Simulation summary

Calculations on a C atom (bonded to 2 H, C and In) of intact adsorbed (3-dimethylaminopropyl)dimethylindium on bare Cu(111) slab (coverage = 1.14/nm2) with r²SCAN on r²SCAN+rVV10 geometries (remark: partly dissociated, with a bond stretched by over 18%; at best metastable, as a reacted form is lower) yield a net Bader charge of the carbon atom in the ground state of -0.36 e, an atoms-in-molecules (AIM) charge on C with the core vacancy present and its charge counted of -1.14 e and an increase in the adsorbate's Bader electron population with the core hole (an overestimate of the charge transfer) of 0.54.
With PBEsol, we obtain for the band of the bend of OH bonded to Si (the higher in wavenumber of 2 such; one mode per cell) at the reacting site before the step O-H* + O-MoO2Cl* → (O)2MoO2* + HCl (earlier: MoO2Cl2 binds at O-H and loses Cl as HCl) on 2×1-reconstructed (100) face of silicon with each row consisting of identically oriented OH–Si–Si–H dimers (lateral cell size 1.2 nm²) (remark: not checked against measurements; another conformer than in r2SCAN+rVV10) an infrared intensity per cell for polarization perpendicular to the surface of 8.4 km/mol.
Calculations on silver (111) surface, bare before adsorption, with 13.9 × 10¹⁴ F atoms/cm² adsorbed (lateral cell area of 0.86 nm²) with r²SCAN+rVV10 (remark: a rebuilt layer, which a real surface needn't reach; from a provisional projection) yield a mean F-Ag ICOHP for added F bonded to 4 Ag of -0.68 eV and an ICOBI_avg (F–Ag) for added F with 4 F–Ag bonds of 0.10.
With r2SCAN, we obtain for an added W atom in a-Si₄O₅N₂ (mean over the most stable site of each cell) (remark: not checked against measurements; a learned potential made the glass; inside a band) a charge-state transition level (+3/+2) referenced to the VBM of -0.01 eV.
Calculations on a surface Al atom (bonded to 3 N and F; 1.8 Å below the adsorbate-free surface's top heavy atom; one of 2 alike) beside intact adsorbed PH3 on AlN(0001) surface with three F atoms per four surface Al atoms (coverage = 1.00/nm2) with r²SCAN on r²SCAN+rVV10 geometries (remark: the slab has an unscreened polarization field; a bond of the surface opens) yield a net Bader charge of the aluminum atom in the ground state of 2.42 e, an atoms-in-molecules (AIM) charge on Al with the core vacancy present and its charge counted of 2.67 e and a range of initial-state Al 2p3/2 core-level shifts among like atoms (max − min) of 0.12 eV.
With RPBE, we obtain for an O vacancy near the SiO₂/Si₀.₅Ge₀.₅(001) interface, with Si₀.₅Ge₀.₅ strained to Si (5.7 Å into the amorphous SiO2 from interface 1, total charge 0, reaction: Si-Si + HF → Si-F + H-Si) (remark: one path at one site in one model; not checked against measurements) a reverse reaction barrier of 3.04 eV.
Calculations on the splitting of adsorbed SiHCl₃ into adsorbed SiHCl₂ and one Cl adatom on the Si-terminated (112) face of tetragonal WSi₂ precovered with chlorine at an areal density of 8.0 atoms/nm² (simulation cell of 1.24 nm² in the surface plane) with harmonic transition-state theory on rev-vdW-DF2 (remark: this method missed its lab check on clean surfaces' barriers; the layer has a lower arrangement that the search missed; the surface itself rearranges; counts from the reactant's rearranged layer; the top may be too high, as its layer is in a higher form than the reactant's; may include a further rebuilding of the surface) yield a log10 of the reactive sticking probability at 300 °C, assuming no blocking by the layer of -33.1.
Calculations on a bilayer of ZrSSe (S-Zr-Se from the bottom) on SnS2 in AbC CaB stacking (sites lettered from the bottom, anions in capitals, strained to a common lattice) with HSE06-D3(BJ) on r²SCAN+rVV10 geometries (remark: not checked against measurements; sensitive to the layer spacing, which this method didn't relax) yield a stacking energy relative to AbC AbC of 119.28 meV per unit cell.
Calculations on a freestanding (101)-oriented tetragonal Hf₀.₅Zr₀.₅O₂ (P42/nmc) thin film with a thickness of 6 cation layers (indexed on a 3.6 × 3.6 × 5.2 Å cell, Hf and Zr in alternate planes, 1×2 cell, bare, doped with 1 Si for Hf per 90 Å² cell, dopants in the second cation layer at the face with the lower vacuum level before doping) with r²SCAN+rVV10 (remark: not checked against measurements) yield a dissolution energy of SiO2 (α-cristobalite) with formation of monoclinic HfO₂ of 0.541 eV per Si and a vacuum-level shift on doping at the face where the level was initially higher minus that at the face where it was initially lower of 0.19 eV.
With HISS, we obtain for interstitial H near the interface of Hf₀.₅Zr₀.₅O₂/SiO₂ on Si(001) (at 0.7 Å from interface 2 into a-SiO₂ (first a-SiO₂/Hf₀.₅Zr₀.₅O₂ interface), q = +1: bonded to 1 O, q = -1: bonded to 1 Si) (remark: one site in one model; includes a wider rearrangement of the stack; its depth differs with its charge; the same calculation in HSE06 missed its lab check) an ε(+1/-1) − E_VBM, Si of 0.58 eV.
With r²SCAN+rVV10, we obtain for the etch step *GeF + HCl(g) → *GeF-Cl + H (on 1 O) (HCl splitting its H-Cl bond) on rutile GeO₂(110) fluorinated to 5.6 terminal F and 5.6 bridging F per nm² (periodic slab with a lateral area of 1.07 nm²) (remark: other bonds change too; sensitive to the slab's thickness) a Δμz per cell (TS − initial surface, z pointing out of the surface) of 0.35 e Å.
With HSE06, we obtain for the Mg-Na pair (Mg_Si–Naᵢ) in alpha-quartz SiO₂ (global-minimum configuration found for each charge state) (remark: the supercell may bias an open shell's anisotropy; depends on the cell's size; not checked against measurements) a lowest principal elastic dipole moment at charge 0 (positive sign: defect expands the lattice) of -1.9 eV, a median of the three elastic dipole tensor eigenvalues for the defect with charge 0 (positive when the crystal tends to expand) of 7.0 eV and a largest eigenvalue of the defect force-dipole tensor at charge 0 (positive when the defect expands the lattice) of 16.6 eV.
With r2SCAN, we obtain for Li and Ta co-doped wurtzite GaN (16.7% and 16.7% of cation sites, respectively) (zero external stress, random alloy modelled by one Ga₃₂Li₈Ta₈N₄₈ SQS, no domain walls) (remark: the same calculation in r2SCAN+rVV10 missed its lab check; functionals disagree widely) a d33 piezoelectric coefficient of 6.7 pm/V and an effective thin-film piezoelectric constant d33,f, clamped in plane, along c of 4.53 pm/V.
Calculations on a Zn atom (bonded to 4 O; 3.91 Å from the defect) at an O vacancy with one H 3.6 Å away (charge -1; as H on metal; the missing O was bonded to 1 In, 2 Ga and 1 Zn; the metals nearest to the vacant site are Ga at 1.3 Å, In at 1.7 Å, Zn at 2.7 Å, Ga at 3.1 Å and Zn at 3.3 Å) in amorphous phase of In-Ga-Zn-O with 2:1:3 cation stoichiometry with HSE06 on r²SCAN geometries (remark: such values missed their lab check; a learned potential made the glass; metals trap two of the electrons, and in HSE06 such forms are almost never as stable as charge +1) yield a ⁶⁷Zn quadrupolar coupling constant C_Q of 38.8 MHz.
With CCSD(T)//ωB97X-D3(BJ), we obtain for the gas-phase reaction SiH₃N(CH₃)₂ + PH₃ → PH₂SiH₃ + HN(CH₃)₂ an enthalpy change from reactants to products at 298 K of 32.8 kJ/mol.
With HSE06 ΔSCF on r²SCAN+rVV10 geometries, we obtain for an F atom (bonded to Mo; F-Mo 1.83 Å; one of 2 alike) of intact adsorbed MoF6 on hydroxylated β-Ga2O3(010), with 5.8 terminal OH and 5.8 bridging OH per nm² (coverage 0.73 per nm²) (remark: not checked against measurements; at best metastable, as a reacted form is lower; a bond of the surface opens; less sure, as electrons probably drifted into a level that the hole pulls down) a ΔBE(F 1s) vs. F bonded to Mo in MoF₆(g) of -2.33 eV.